Computed values

* SiCl2 adsorbed on α-cristobalite SiO2(101) with 2.4 OSiMe3 and 2.4 OH per nm², coverage 0.61 per nm², intact: HSE06-D3//r2SCAN+rVV10 (remark: not checked against measurements; distant slab atoms move, so it may depend on the cell's size; one of several forms of this termination; at best metastable, as a reacted form is lower in r2SCAN+rVV10) adsorption energy E_ads (negative = exothermic) -0.89 eV